a-In–Ga–Zn–O with cation ratio In:Ga:Zn = 3:1:2, Zn atom (neighbours O at 1.89, 1.97 and 2.07 Å; H at 1.62 Å; nearest metal Zn at 2.62 Å; 1.62 Å from the defect) at an O vacancy holding two H (charge 0; as two H on metals; the missing O was bonded to 2 In, 1 Ga and 1 Zn; nearest metals In at 2.1 Å, In at 2.1 Å, Ga at 2.3 Å, Zn at 2.8 Å and Ga at 3.3 Å); r²SCAN (remark: not checked against measurements; a learned potential made the glass; includes a lasting rearrangement of the glass; with the core hole its sign may differ); Zn 1s BE shift (initial state only) vs. mean Zn BE of the defect-free film 0.07 eV; initial-state Zn 1s core-level binding energy shift relative to the same atom in the defect-free structure 0.56 eV
gas-phase silylation Al(CH3CH(CH3)O)(CH3)2 + Si2H6 → Al(CH3CH(CH3)O)(SiH3)(CH3) + SiH3CH3; ωB97X-D3(BJ); distance between the Al and C atoms of the reacting bond in the first reactant 1.95 Å; Mayer bond order in reactant 1 of the Al–C bond involved in the reaction 1.08; Al partial charge in the first reactant (Hirshfeld scheme) 0.61 e; second-reactant Si-Si bond length for the bond that reacts 2.33 Å; Mayer bond order for the Si-Si bond of the second reactant that undergoes reaction 0.95; Hirshfeld charge q(Si) at the reaction centre of the second reactant 0.2 e
silicon-I, vanadium interstitial, charge +1, spin 2, about D2d symmetry, nucleus: Si with 4 Si at 2.35 to 2.36 Å, 6.1 Å from the atom with the most spin, mean of 8 alike; HSE06 (remark: the ground state is unsure; the isotropic part lacks core polarization); ²⁹Si principal hyperfine coupling constant (smallest in magnitude) -1.22 MHz; ²⁹Si hyperfine parameter A_2 (principal values ordered by magnitude) -1.33 MHz; silicon-29 hyperfine interaction along the principal axis of strongest coupling -1.83 MHz
cyclo[C(CH(CH2)2)CHCC(CH3)(O)CHCH]_ad + O_ad → cyclo[C(CH(CH2)2)CCHC(CH3)(O)CCH]_ad + OH_ad on the (10-15) surface of Ru; harmonic transition-state theory on r²SCAN+rVV10//rev-vdW-DF2 (remark: the same calculation in rev-vdW-DF2 missed its lab check on barriers); log10 of the forward rate constant in s⁻¹ at 200 °C, per site at unit coverages -1.6; log10 of the forward rate constant in s⁻¹ at 300 °C, per site at unit coverages 1.0; log10 of the forward rate constant in s⁻¹ at 400 °C, per site at unit coverages 2.8; log10 of the reverse reaction rate per site in s⁻¹ at unit coverages and 300 °C 3.4